Computed values

compound	case	method	remark	result
interstitial nitrogen just below the ruthenium (10-10) surface	N coverage of 1.4 atoms/nm², most favorable site at most 2.15 Å beneath the surface	r2SCAN+rVV10 on rescaled rev-vdW-DF2 geometries	the same calculation in rev-vdW-DF2 missed its lab check on pure metals	reaction energy ΔE for NH3(g) → absorbed N + 3/2 H2(g) (ΔE < 0 exothermic) 1.83 eV; energy referenced to nitrogen adsorbed on the surface 1.64 eV
first transition state in the aqueous oxidation of the Al-Sb bond of Al(OH)2(H2O)-SbH2 (a cluster model of AlSb) by H2O2	3 further explicit waters, etchant at 1 mol/L, multistep oxidation; at this point: Al-O forms	B3LYP-D4/C-PCM	-	Al–Sb_LG distance (LG: leaving group) 2.663 Å; magnitude of the imaginary frequency ν‡ 61 1/cm; aluminum–oxygen separation along the forming bond 2.884 Å; ∠(forming bond, bond to LG) 84 °
Gd,Si-codoped polar orthorhombic (Pca2_1) HfO2 with Gd on 6.25% and Si on 3.12% of the cation sites and compensating vacancies on 1.56% of the O sites	stress-free, one Hf29Gd2SiO63 SQS, homogeneous ferroelectric reversal, oxygen shifting across the cation planes via the Pbcm phase	r²SCAN	the same calculation in r2SCAN+rVV10 missed its lab check; real films switch at far lower fields	intrinsic coercive field from the maximum slope of the switching path, forward 21.1 MV/cm; Ec,int from the path's maximum slope, backward direction 23.0 MV/cm
the Σ11 (332)[1-10] symmetric tilt grain boundary in rock-salt TiN	-	r²SCAN	-	shortest nitrogen-nitrogen distance 2.50 Å; minimum N-Ti distance 1.96 Å; shortest titanium-titanium distance 2.56 Å